Calculated properties

With r2SCAN meta-GGA, we obtain for diffusion of interstitial He in rhombohedral AlLaO3 (R-3c, no. 167) (path: the lowest for long-range travel, charge 0) (remark: not checked against measurements) a diffusion barrier of 0.93 eV.